Computed values

crystal	space group	case	functional	remark	result
bare GaN(10-10)	-	ordered monolayer of the thiol C6H6S (R-SH → RS* + H*, R = phenyl, H* on a surface anion), 3.04 molecules per nm², 1 per cell	optB88-vdW on rev-vdW-DF2 geometries	this kind of calculation missed its lab check; such changes were mostly too negative	work function change upon coating (vacuum level shift, no band bending) -0.26 eV
HfZrO4	Pc	Sr on Hf's site next to Y on Hf's site, an ordered alloy, in its lowest form at each charge	hybrid DFT (HSE06)	the pair may not be bound; not checked against measurements	E_f(strained) − E_f(unstrained) for q = -3 at EF = E_VBM, hydrostatic ΔV/V0 = -1.5% 493 meV; E_f(strained) − E_f(unstrained) for q = -3 at EF = E_VBM, hydrostatic ΔV/V0 = +1.5% -470 meV; change in defect formation energy at -2% biaxial strain in the (001) plane for charge state -3, with the Fermi level at the VBM 746 meV; change in defect formation energy at +2% biaxial strain in the (001) plane for charge state -3, with the Fermi level at the VBM -708 meV; ΔEf (q = -3, EF = E_VBM) at -1% strain under uniaxial stress along [100] 39 meV; ΔEf (q = -3, EF = E_VBM) at +1% strain under uniaxial stress along [100] -44 meV
aqueous cleavage of the Si-O bond of Si(OH)2-O in the ring Si(OH)2O(SiH2O) (a cluster model of strained SiO2) by HF with HCl	-	associative route in 1 M pre-associated etchant with 3 extra explicit solvent waters	LC-ωPBE-D3(BJ)/SMD//B3LYP-D4	this method missed its lab check; a structure keeps a stray imaginary mode	ΔGIM relative to the sum of the isolated reactants (adduct intermediate, T = 25 °C) -18.2 kJ/mol
a 4-atom Co cluster on hydroxylated monoclinic HfO2(-111), with 2.3 terminal OH and 2.3 bridging OH per nm²	-	unreacted with the surface	DFT (PBEsol)	the same calculation in r2SCAN+rVV10 missed its lab check	E(heaped or upright) − E(flat-lying) -0.70 eV